Calculated properties

tetragonal ScCo₄P₂ (space group P4₂/mnm, tetragonal) was studied in r2SCAN meta-GGA, where its magnetic moment per atom equals 0.00 Bohr magnetons per atom.

Within r2SCAN+rVV10, monoclinic KPuGeSe₄ (space group P2₁, monoclinic) is found to have a magnetic moment per atom of 0.71 Bohr magnetons per atom.

Within r2SCAN+U, Mg2NiTa2O8 (space group C2/c) is found to have a magnetic moment per atom of 0.15 Bohr magnetons per atom.

Within r2SCAN meta-GGA, Ba14SrIr (space group Imm2) is found to have a magnetic moment per atom of 0.01 Bohr magnetons per atom.

rhombohedral Mg₃MnBr₈ (space group R3̄m, rhombohedral) was studied in r2SCAN+U+rVV10, where its magnetic moment per atom equals 0.00 Bohr magnetons per atom.

Within r2SCAN meta-GGA, MnNi2Ir (space group P4/mmm) is found to have a magnetic moment per atom of 1.18 Bohr magnetons per atom.

orthorhombic Sc₃Co₂In₃ (space group Immm, orthorhombic) was studied in r2SCAN meta-GGA, where its magnetic moment per atom equals 0.00 Bohr magnetons per atom.

orthorhombic Fe₅Pd₆Au (space group Immm, orthorhombic) was studied in r2SCAN meta-GGA, where its magnetic moment per atom equals 1.51 Bohr magnetons per atom.

Within r2SCAN+rVV10, orthorhombic Cs₃CrSe₂S₂ (space group Fmm2, orthorhombic) is found to have a magnetic moment per atom of 0.12 Bohr magnetons per atom.

Within r2SCAN+rVV10, rhombohedral Y₄PSe₂ (space group R3̄m, rhombohedral) is found to have a magnetic moment per atom of 0.00 Bohr magnetons per atom.

Within r2SCAN meta-GGA, rhombohedral La₃Y (space group R3̄m, rhombohedral) is found to have a magnetic moment per atom of 0.00 Bohr magnetons per atom.

rhombohedral CuPt₃O₈ (space group R3̄m, rhombohedral) was studied in r2SCAN+U+rVV10, where its magnetic moment per atom equals 0.00 Bohr magnetons per atom.